- (Sc, Li) co-doped anatase TiO2 (2 Sc_Ti + 2 Li_i in 8 f.u.), space group P-1, lowest-energy configuration sampled, fully relaxed at zero pressure: r2SCAN+rVV10 (remark: not checked against measurements; functionals give different space groups) mean bond length of Sc 2.078 Å, shortest bond of Sc 2.028 Å, effective coordination number of Sc 5.9, largest displacement of Sc from its ideal site 0.02 Å, mean bond length of Ti 1.946 Å, shortest bond of Ti 1.850 Å
- α-PbO2-type TiO2 supercell of 8 formula units with 2 Ti replaced by Sc and another 2 by Ta, space group P-1, lowest-energy configuration sampled, fully relaxed at zero pressure: r2SCAN+rVV10 (remark: not checked against measurements; the α-PbO2-type cell's phonons weren't tested) mean bond length of Sc 2.103 Å, effective coordination number of Sc 5.9, mean bond length of Ta 1.971 Å, effective coordination number of Ta 5.6, mean bond length of Ti 1.938 Å, effective coordination number of Ti 5.4
- TiO2 (anatase, 16 f.u.) with 2 of the Ti sites occupied by Sc and 1 of the O sites vacant, unstressed, most stable arrangement identified, Pm space group: r2SCAN+rVV10 (remark: not checked against measurements) mean bond length of Sc 2.077 Å, effective coordination number of Sc 5.6, mean bond length of Ti 1.933 Å, effective coordination number of Ti 5.7
- Ruddlesden-Popper Sr3Ti2O7 with 1 La_Sr + 1 Sc_Ti in a supercell of 2 formula units, relaxed to zero stress, lowest-energy configuration sampled, SG P1: r2SCAN+rVV10 (remark: not checked against measurements) mean bond length of Sc 2.057 Å, shortest bond of Sc 2.023 Å, effective coordination number of Sc 5.9, largest displacement of Sc from its ideal site 0.09 Å, largest displacement of O from its ideal site 0.30 Å
- scandium-doped TiO2 anatase (4 Sc in place of titanium and 2 vacant oxygen sites in 8 formula units), space group C2/m, lowest-energy configuration sampled, fully relaxed at zero pressure: r2SCAN+rVV10 (remark: not checked against measurements; the anatase cell is partly reconstructed) mean bond length of Sc 2.112 Å, effective coordination number of Sc 5.9, mean bond length of Ti 1.841 Å, effective coordination number of Ti 4.2